First-principles data

r²SCAN predicts that Au2 Cd1 Ge1 S4 (space group Pmn2$_1$) has a unit-cell parameter a of 7.873 Å, a b-axis length of 7.204 Å, a unit-cell parameter c of 6.587 Å, a theoretical density of 6.287 g/cc and a mean nearest-neighbor separation of 2.297 Å.